Simulation summary

titanium(III) nitride by RPBE + Boltzmann transport (remark: the same calculation in r2SCAN missed its lab check; the mean free path is too short for Boltzmann transport to be reliable) → phonon-limited resistivity at 295 K 18.0 μΩ cm, phonon-limited resistivity at 373 K 24.1 μΩ cm, phonon-limited resistivity at 673 K 46.1 μΩ cm
hexagonal Ru₂B₃ (P6₃/mmc) by RPBE + Boltzmann transport (remark: the same calculation in r2SCAN missed its lab check) → phonon-limited resistivity at 295 K (along a) 4.60 μΩ cm, phonon-limited resistivity at 295 K (along c) 9.11 μΩ cm, phonon-limited resistivity at 295 K (averaged over directions) 5.51 μΩ cm
orthorhombic Ru₂Si (Pnma) by RPBE + Boltzmann transport (remark: the same calculation in r2SCAN missed its lab check; the mean free path is too short for Boltzmann transport to be reliable) → phonon-limited resistivity at 295 K (along a) 60.3 μΩ cm, phonon-limited resistivity at 295 K (along b) 28.7 μΩ cm, phonon-limited resistivity at 295 K (along c) 51.0 μΩ cm, phonon-limited resistivity at 295 K (averaged over directions) 42.2 μΩ cm
vanadium aluminium carbide MAX phase by PBEsol + Boltzmann transport (remark: the same calculation in r2SCAN missed its lab check) → phonon-limited resistivity at 295 K (along a) 12.1 μΩ cm, phonon-limited resistivity at 295 K (along c) 47.1 μΩ cm, phonon-limited resistivity at 295 K (averaged over directions) 16.0 μΩ cm
trigonal ZrCu₂P₂ (P-3m1) by r2SCAN + Boltzmann transport with electron-phonon scattering (remark: this method missed its lab check) → phonon-limited resistivity at 295 K (along a) 27.5 μΩ cm, phonon-limited resistivity at 295 K (along c) 16.3 μΩ cm, phonon-limited resistivity at 295 K (from the conductivity's mean over directions) 22.3 μΩ cm, electron mean free path at 295 K, as ρλ over the phonon-limited resistivity 18.9 nm
CsCl-type RhGa by PBEsol + Boltzmann transport with electron-phonon scattering (remark: the same calculation in r2SCAN missed its lab check) → phonon-limited resistivity at 295 K 11.4 μΩ cm, electron mean free path at 295 K, as ρλ over the phonon-limited resistivity 12.2 nm
D022 NbPd₃ by RPBE + Boltzmann transport with electron-phonon scattering (remark: the same calculation in r2SCAN missed its lab check) → phonon-limited resistivity at 295 K (along a) 12.3 μΩ cm, phonon-limited resistivity at 295 K (along c) 22.7 μΩ cm, phonon-limited resistivity at 295 K (from the conductivity's mean over directions) 14.6 μΩ cm, electron mean free path at 295 K, as ρλ over the phonon-limited resistivity 9.25 nm
CaPt5 (P6/mmm) by r2SCAN + SOC + Boltzmann transport (remark: the same calculation in r2SCAN missed its lab check) → phonon-limited resistivity at 295 K (along a) 27.7 μΩ cm, phonon-limited resistivity at 295 K (along c) 18.5 μΩ cm, phonon-limited resistivity at 295 K (averaged over directions) 23.7 μΩ cm
cubic Li₂PtIn (F-43m) by r2SCAN + Boltzmann transport (remark: this method missed its lab check) → phonon-limited resistivity at 295 K 8.81 μΩ cm, phonon-limited resistivity at 373 K 11.4 μΩ cm, phonon-limited resistivity at 673 K 20.9 μΩ cm
rhombohedral PtTe (R-3m) by PBEsol + Boltzmann transport with electron-phonon scattering (remark: the same calculation in r2SCAN missed its lab check; without dispersion, so weakly bound layers or chains may lie too far apart) → phonon-limited resistivity at 295 K (along a) 10.2 μΩ cm, phonon-limited resistivity at 295 K (along c) 19.7 μΩ cm, phonon-limited resistivity at 295 K (from the conductivity's mean over directions) 12.1 μΩ cm, electron mean free path at 295 K, as ρλ over the phonon-limited resistivity 8.82 nm
orthorhombic V₃B₄ (Immm), axes labelled in order of increasing length, a to c by r2SCAN + Boltzmann transport with electron-phonon scattering (remark: this method missed its lab check) → phonon-limited resistivity at 295 K (along a) 8.56 μΩ cm, phonon-limited resistivity at 295 K (along b) 11.2 μΩ cm, phonon-limited resistivity at 295 K (along c) 10.6 μΩ cm, phonon-limited resistivity at 295 K (from the conductivity's mean over directions) 9.96 μΩ cm, electron mean free path at 295 K, as ρλ over the phonon-limited resistivity 9.39 nm
NaCl-type lutetium monobismuthide by RPBE + Boltzmann transport with electron-phonon scattering (remark: the same calculation in r2SCAN missed its lab check; without dispersion, so weakly bound layers or chains may lie too far apart) → phonon-limited resistivity at 295 K 28.1 μΩ cm, electron mean free path at 295 K, as ρλ over the phonon-limited resistivity 22.7 nm